DFT (r2SCAN) gives the lanthanum platinum arsenide LaPt2As2 [I4/mmm] a bandwidth of hyperbolic dispersion of 0.00 eV and an average interband ε₂ between 800 and 2500 nm of 23.

r2SCAN+rVV10 predicts that C4H2Cl2N4O3 [P21/c] has a H–O nearest-neighbor distance of 0.97 Å, a C–N nearest-neighbor distance of 1.27 Å, an O–N nearest-neighbor distance of 1.35 Å and a C–Cl nearest-neighbor distance of 1.71 Å.

r2SCAN+rVV10 predicts that the thallium samarium yttrium selenide Tl3SmY2Se6 [C2/m] has an enthalpy of formation of -1.60 eV/atom.

DFT (r2SCAN) predicts that the calcium magnesium chromium nitride Ca2MgCrN4 [Pmn21] has a Cr 3d orbital occupancy per atom of 4.2, an occupied Cr 3d band centre relative to the VBM of -3.45 eV, a N 2p orbital occupancy per atom of 4.4 and an occupied N 2p band centre relative to the VBM of -2.18 eV.

DFT (r2SCAN) gives ScIr2PdB [P4/mmm] a mean net atomic charge of Sc from Bader analysis of 1.74 e, a mean net atomic charge of Ir from Bader analysis of -0.75 e, a mean net atomic charge of Pd from Bader analysis of -0.33 e and a mean net atomic charge of B from Bader analysis of 0.08 e.

DFT (r2SCAN) predicts that FeCu3 intermetallic [P-6m2] has a distance between nearest copper atoms of 2.53 Å and a distance between nearest iron atoms of 2.53 Å.

DFT (r2SCAN) predicts that Mg2Ir4In2B [I4/mmm] has a calculated E_g of 0.00 eV.

DFT (r2SCAN) predicts that AgO8P2Ta [C2/m] has an energy separation between the two highest valence bands of 0.42 eV.